First-principles data

Compound	Space group	System	expt.	Functional	Remark	Surface energy [J/m2]
(112̄0) hexagonal AgPt surface	P6̄m2	8.4 Å thin film	-	EAM (force field)	-	1.80
(100) orthorhombic Sn₂Na surface	Fmmm	4.7 Å thin film	-	DFT-PBE	doubtful: it includes the strain energy of another functional's geometry	0.22
FeCo2Si	Fm-3m	(110) surface, 7.8 Å film	-	CHGNet 0.3.0 (machine-learned potential)	-	0.99
(100) orthorhombic MoWNbSi₆ surface	Fmm2	6.8 Å thin film	-	PET-OMat-S (machine-learned potential)	-	1.96
InGaP2	P3m1	(11-20) surface, 8.1 Å film	-	DFT-PBEsol	doubtful: it includes the strain energy of another functional's geometry	0.61
(110) rock-salt PbTe surface	Fm3̄m	11.4 Å thin film	-	DFT-PBEsol	-	0.43
(112̄0) rhombohedral MgO₂ surface	R3̄m	6.3 Å thin film	-	DFT-PBEsol	-	1.47
(100) monoclinic Sc₄YN₅ surface	C2/m	18.8 Å thin film	-	DFT-PBE	-	2.78
(110) rock-salt KCl surface	Fm3̄m	8.8 Å thin film	KCl (Fm-3m): surface energy = 0.11 J/m² (298 K)	DFT-r2SCAN	-	0.30
(110) tetragonal Cr₂Nb₂CN surface	P4mm	4.3 Å thin film	-	PET-OMat-S (machine-learned potential)	-	1.72
(010) monoclinic SnCuAg₂ surface	P2₁/m	6.8 Å thin film	-	PET-OMAD-S (machine-learned potential)	-	0.85
(101̄0) 1T-NiTe₂ surface	P3̄m1	10.0 Å thin film	-	DFT-PBE	-	0.40
(110) cubic PbCdNa₂ surface	F4̄3m	5.3 Å thin film	-	DFT-r2SCAN	doubtful: it includes the strain energy of another functional's geometry	0.33
(100) orthorhombic Fe₂Ru surface	Fmmm	4.3 Å thin film	-	DFT-PBE	-	2.61
(110) tetragonal TaVC₂ surface	P4/mmm	6.5 Å thin film	-	DFT-PBEsol	doubtful: it includes the strain energy of another functional's geometry	1.71
(100) orthorhombic Al₂Ga₃P₃As₂ surface	Imm2	5.9 Å thin film	-	DFT-PBE	doubtful: it includes the strain energy of another functional's geometry	0.80
ZrO2	P42/nmc	(100) surface, 7.2 Å film	ZrO2 (tetragonal, P42/nmc): mean surface energy = 0.9 J/m² (nanostructure, surface enthalpy, nanocrystalline samples, area from XRD crystallite size, oxide melt solution calorimetry)	DFT-PBE	doubtful: it includes the strain energy of another functional's geometry	0.98
(112̄0) 211 MAX phase AlTi₂C surface	-	4.6 Å thin film	-	PET-OMAD-S (machine-learned potential)	-	2.60
CoNi2Si6	I4/mmm	(100) surface, 3.8 Å film	-	DFT-r2SCAN	doubtful: it includes the strain energy of another functional's geometry	1.61
(100) tetragonal WGeSi surface	I4mm	6.5 Å thin film	-	DFT-PBE	doubtful: it includes the strain energy of another functional's geometry	2.29
(010) orthorhombic NiPdSi₂ surface	Pmn2₁	5.4 Å thin film	-	DFT-PBE	-	1.66
MgAl	R-3m	(11-20) surface, 9.1 Å film	-	DFT-PBE	-	0.73
rock-salt ScC	Fm-3m	(001) surface, 9.3 Å film	-	PET-OMAD-S (machine-learned potential)	-	1.38
(110) cubic AlSb surface	F4̄3m	15.2 Å thin film	-	DFT-r2SCAN	doubtful: it includes the strain energy of another functional's geometry	0.66